Calculated properties

- ZnAl2O4 spinel (space group Fd-3m), neutral vacant Zn site, 28-atom host supercell: DFT (LDA) net spin moment of the cell 2 μB, largest spin moment on one atom 0.419 μB
- Pb3SSeTe (space group P3m1), Au substituting for Pb (next to 3 S and 3 Se), 1 in 12: DFT (LDA) lattice constant a 4.244 Å, lattice constant c 10.61 Å, mean distance from the doped site to its 6 nearest neighbours 2.854 Å, change in volume per atom -1.655 %
- SrCd2Sb2, (11-20) film, about 9 Å thick, with As for the outermost Sb: DFT (r2SCAN) electron affinity 3.03 eV
- fluorite CdF2 (space group Fm-3m), neutral vacant Cd site, 24-atom host supercell: DFT-PBE mean outward shift of the defect site's first shell of neighbours 0.215 Å, largest shift of a host atom 0.215 Å
- B3 N1 P2 (space group Imm2), (100) slab, t_film = 9.0 Å: DFT (r2SCAN) ionization energy 5.86 eV
- Pt1 S2 Se2 Sn1 (space group C2/m), nanosheet, number of layers: 2: PBE+D3(BJ) cleavage energy 0.47 J/m2
- Li2 O1 S1 (space group P6_3mc): DFT-PBE energy of formation -1.13 eV/atom
- NiAs-type SnCu (space group P6_3/mmc), (10-10) slab, t_film = 3.5 Å: WC work function 4.20 eV